Computed values

r²SCAN+rVV10 with HSE06 band edges predicts that the AlO$_{2}$H(100) (Pnma)/DyNiSb(100) (F$\bar{4}$3m) interface (remark: 4f levels left out) has a valence band step from the substrate to the film of -5.26 eV and a conduction band step from the substrate to the film of 2.16 eV.
r²SCAN+rVV10 with HSE06 band edges gives the HfSiO$_{4}$(100) (I4$_{1}$/amd)/InP(110) (F$\bar{4}$3m) interface a valence band step from the substrate to the film of -3.45 eV and a conduction band step from the substrate to the film of 2.46 eV.
r²SCAN+rVV10 with HSE06 band edges predicts that P-3m1 SrZn2P2(10-11) on C2/c GdNbO4(110) (remark: 4f levels left out) has a valence band step from the substrate to the film of 3.63 eV and a conduction band step from the substrate to the film of -0.116 eV.
r²SCAN+rVV10 with HSE06 band edges gives the MgSc$_{2}$S$_{4}$(110) (Fd$\bar{3}$m)/Si$_{3}$Ge(112) (P$\bar{4}$m2) [diamond structure (110)] interface a valence band step from the substrate to the film of -2.10 eV and a conduction band step from the substrate to the film of -0.316 eV.
r²SCAN+rVV10 with HSE06 band edges predicts that P-3m1 SnS2(0001) on Pmc21 AlGaN2(110) [wurtzite (10-10)] has a valence band step from the substrate to the film of -0.223 eV and a conduction band step from the substrate to the film of -2.33 eV.
r²SCAN+rVV10 with HSE06 band edges gives the Ga$_{2}$O$_{3}$(100) (C2/m)/GaN(110) (F$\bar{4}$3m) interface a valence band step from the substrate to the film of -1.48 eV and a conduction band step from the substrate to the film of -0.316 eV. As measured, the interface of GaN with Ga2O3 has a valence band offset of 1 eV (GaN's edge is the higher, electron-beam evaporated Ga2O3, XPS) and a conduction band offset of 0.1 eV (Ga2O3's edge is the higher, polycrystalline Ga2O3, by oxidation, XPS Kraut method).
r²SCAN+rVV10 with HSE06 band edges gives the As$_{2}$Te$_{3}$(001) (C2/m)/In$_{4}$Sn$_{3}$O$_{12}$(001) (P$\bar{1}$) interface a valence band step from the substrate to the film of 2.97 eV and a conduction band step from the substrate to the film of 0.853 eV.
r²SCAN+rVV10 with HSE06 band edges predicts that the CaWO$_{4}$(001) (I4$_{1}$/a)/LiBr(100) (Fm$\bar{3}$m) interface has a valence band step from the substrate to the film of -1.44 eV and a conduction band step from the substrate to the film of -1.99 eV.
r²SCAN+rVV10 with HSE06 band edges predicts that the InSe(0001) (P6$_{3}$/mmc)/Ge$_{4}$As$_{2}$Te$_{7}$(0001) (R$\bar{3}$m) interface has a valence band step from the substrate to the film of -1.11 eV.
r²SCAN+rVV10 with HSE06 band edges predicts that the Lu$_{2}$Sn$_{2}$O$_{7}$(110) (Fd$\bar{3}$m)/ZrO$_{2}$(100) (P4$_{2}$/nmc) interface has a valence band step from the substrate to the film of -0.0473 eV and a conduction band step from the substrate to the film of -1.29 eV.
r²SCAN+rVV10 with HSE06 band edges predicts that the CdSe(10$\bar{1}$0) (P6$_{3}$mc)/HfO$_{2}$(101) (P4$_{2}$/nmc) interface, coincidence cell 3 has a valence band step from the substrate to the film of 2.44 eV and a conduction band step from the substrate to the film of -2.40 eV.
r²SCAN+rVV10 with HSE06 band edges gives the GeO$_{2}$(110) (P4$_{2}$/mnm)/Ba$_{2}$ZnBi$_{2}$(110) (Ibam) interface a valence band step from the substrate to the film of -3.71 eV and a conduction band step from the substrate to the film of 0.00593 eV.
r²SCAN+rVV10 with HSE06 band edges predicts that the Si$_{2}$CN$_{4}$(100) (Aea2)/SrTe(100) (Fm$\bar{3}$m) interface has a valence band step from the substrate to the film of -2.73 eV and a conduction band step from the substrate to the film of 0.842 eV.
r²SCAN+rVV10 with HSE06 band edges predicts that the RbNdS$_{2}$(10$\bar{1}$1) (R$\bar{3}$m)/Si(100) (Fd$\bar{3}$m) interface, coincidence cell 2 (remark: 4f levels left out) has a valence band step from the substrate to the film of -1.63 eV and a conduction band step from the substrate to the film of 0.327 eV.
r²SCAN+rVV10 with HSE06 band edges gives the CuBS$_{2}$(110) (I$\bar{4}$2d)/Sr$_{2}$NBr(10$\bar{1}$4) (R$\bar{3}$m) interface a valence band step from the substrate to the film of -1.09 eV and a conduction band step from the substrate to the film of -1.23 eV.
r²SCAN+rVV10 with HSE06 band edges predicts that the Ca$_{2}$SnO$_{4}$(101) (Pbam)/GaAs(110) (F$\bar{4}$3m) interface has a valence band step from the substrate to the film of -2.74 eV and a conduction band step from the substrate to the film of 0.427 eV.
r²SCAN+rVV10 with HSE06 band edges gives the RuP$_{2}$(010) (Pnnm)/ZrO$_{2}$(100) (P4$_{2}$/nmc) interface, coincidence cell 2 a valence band step from the substrate to the film of 3.23 eV and a conduction band step from the substrate to the film of -1.42 eV.
r²SCAN+rVV10 with HSE06 band edges predicts that P63mc ZnS(10-10) [4H polytype] on P4mm PbTiO3(100) has a valence band step from the substrate to the film of 0.517 eV and a conduction band step from the substrate to the film of 1.10 eV.
r²SCAN+rVV10 with HSE06 band edges gives the AlO$_{2}$H(100) (Pnma)/ZnTe(100) (F$\bar{4}$3m) interface a valence band step from the substrate to the film of -3.59 eV and a conduction band step from the substrate to the film of 2.23 eV.
r²SCAN+rVV10 with HSE06 band edges predicts that P-3m1 MgCl2(0001) on Immm K2PtS2(011) has a valence band step from the substrate to the film of -5.30 eV and a conduction band step from the substrate to the film of -0.706 eV.
r²SCAN+rVV10 with HSE06 band edges predicts that the BaMg$_{2}$As$_{2}$(0001) (P$\bar{3}$m1)/Si(100) (Fd$\bar{3}$m) interface, coincidence cell 3 has a valence band step from the substrate to the film of -0.545 eV and a conduction band step from the substrate to the film of -0.0872 eV.
r²SCAN+rVV10 with HSE06 band edges predicts that the SnO$_{2}$(100) (P4$_{2}$/mnm)/TlBiTe$_{2}$(10$\bar{1}$4) (R$\bar{3}$m) interface has a valence band step from the substrate to the film of -3.13 eV and a conduction band step from the substrate to the film of -0.474 eV.
r²SCAN+rVV10 with HSE06 band edges predicts that the La$_{2}$O$_{2}$Te(101) (I4/mmm)/CuNbO$_{3}$(110) (C2/m) interface has a valence band step from the substrate to the film of 1.78 eV and a conduction band step from the substrate to the film of 2.16 eV.
r²SCAN+rVV10 with HSE06 band edges gives the BaMgF$_{4}$(010) (Cmc2$_{1}$)/MoSe$_{2}$(0001) (P6$_{3}$/mmc) interface a valence band step from the substrate to the film of -4.60 eV and a conduction band step from the substrate to the film of 3.46 eV.
r²SCAN+rVV10 with HSE06 band edges gives the Sr$_{3}$Ti$_{2}$O$_{7}$(001) (I4/mmm)/Sb$_{2}$Se$_{3}$(100) (Pnma) interface a valence band step from the substrate to the film of 0.101 eV and a conduction band step from the substrate to the film of 2.21 eV.
r²SCAN+rVV10 with HSE06 band edges gives the CdS(0001)B (P6$_{3}$mc)/CaZn$_{2}$As$_{2}$(0001) (P$\bar{3}$m1) interface, coincidence cell 2 a valence band step from the substrate to the film of -2.04 eV and a conduction band step from the substrate to the film of -1.06 eV.
r²SCAN+rVV10 with HSE06 band edges gives the Sm$_{2}$O$_{2}$Se(01$\bar{1}$1) (P$\bar{3}$m1)/KLaO$_{2}$(10$\bar{1}$4) (R$\bar{3}$m) interface (remark: 4f levels left out) a valence band step from the substrate to the film of 1.15 eV and a conduction band step from the substrate to the film of -1.00 eV.
r²SCAN+rVV10 with HSE06 band edges gives the BAs(110) (F$\bar{4}$3m)/SrCaSn(100) (Pnma) interface a valence band step from the substrate to the film of -0.714 eV and a conduction band step from the substrate to the film of 0.421 eV.
r²SCAN+rVV10 with HSE06 band edges gives the CaTe(100) (Fm$\bar{3}$m)/HfSiO$_{4}$(110) (I4$_{1}$/amd) interface a valence band step from the substrate to the film of 4.75 eV and a conduction band step from the substrate to the film of -0.519 eV.
r²SCAN+rVV10 with HSE06 band edges gives the BaMg$_{2}$Sb$_{2}$(0001) (P$\bar{3}$m1)/CaAgAs(10$\bar{1}$0) (P$\bar{6}$2m) interface a valence band step from the substrate to the film of -1.09 eV.
r²SCAN+rVV10 with HSE06 band edges gives P4/nmm LaSF(001) on I-42m Cu2CdSiTe4(001) a valence band step from the substrate to the film of -2.01 eV and a conduction band step from the substrate to the film of -0.798 eV.
r²SCAN+rVV10 with HSE06 band edges gives Pnma SrH2(001) on P63mc GaN(0001)A a valence band step from the substrate to the film of 0.696 eV and a conduction band step from the substrate to the film of 1.71 eV.